hexagonal SiC (P6_3mc), (0001) SF with the Zhdanov sequence (4,2), 4H stacking, Zhdanov indices ordered towards the Si-face side by DFT (r2SCAN) -> excess volume per unit fault area, ΔV/A -0.008 angstrom, potential energy offset for electrons across the fault, cation-face side minus anion-face side -0.128 eV